| compound | case | theory | remark | ΔEB(Zn 1s, initial state) with respect to the pristine-film Zn average [eV] | Zn 1s binding energy shift without final-state effects, relative to the same atom in the absence of the defect [eV] |
|---|---|---|---|---|---|
| amorphous In-Zn-O with In:Zn = 1:5 | Zn atom (bonded to 4 O; to 3 O without the defect; 2.53 Å from the defect) at interstitial H (charge -1; as a hydroxyl; nearest metals Zn at 2.3 Å, Zn at 2.5 Å, Zn at 2.5 Å, Zn at 2.5 Å and In at 2.8 Å) | r²SCAN | not checked against measurements; a learned potential made the glass; it may ionize in a larger cell; metals trap two of the electrons, and in HSE06 such forms are almost never as stable as charge +1; includes a lasting rearrangement of the glass; without the cell's charged background, about 0.2 eV higher per unit of positive charge; with the core hole its sign may differ | -0.11 | -0.96 |
| amorphous In-Ga-Zn-O (In:Ga:Zn = 1:1:4) | Zn atom (bonded to 4 O; 3.37 Å from the defect) at interstitial H (charge -1; as H on metal; nearest metals In at 1.8 Å, In at 2.1 Å, Zn at 2.2 Å, Zn at 2.4 Å and Zn at 3.2 Å) | r²SCAN | not checked against measurements; a learned potential made the glass; usually not the lowest form at this charge; without the cell's charged background, about 0.2 eV higher per unit of positive charge; with the core hole its sign may differ | -0.29 | -0.14 |
| amorphous In-Ga-Zn oxide (In:Ga:Zn = 2:1:3) | Zn atom (bonded to 4 O; 2.86 Å from the defect) at an O vacancy holding two H (charge +2; as one H on metal and a hydroxyl; the missing O was bonded to 4 In; nearest metals In at 2.2 Å, In at 2.2 Å, In at 2.5 Å, Zn at 3.0 Å and In at 3.1 Å) | r²SCAN | not checked against measurements; a learned potential made the glass; includes a lasting rearrangement of the glass; without the cell's charged background, about 0.2 eV higher per unit of positive charge; with the core hole its sign may differ | 0.07 | 0.02 |
| amorphous In-Ga-Zn-O (In:Ga:Zn = 2:1:1) | Zn atom (bonded to 5 O; 3.92 Å from the defect) at an O vacancy holding one H (charge -1; as H on metal; the missing O was bonded to 1 Ga and 2 Zn; nearest metals Zn at 1.6 Å, Ga at 1.6 Å, Zn at 2.6 Å, Zn at 2.7 Å and Zn at 3.4 Å) | r²SCAN | not checked against measurements; a learned potential made the glass; it may ionize in a larger cell; metals trap two of the electrons, and in HSE06 such forms are almost never as stable as charge +1; without the cell's charged background, about 0.2 eV higher per unit of positive charge; with the core hole its sign may differ | -0.01 | -0.03 |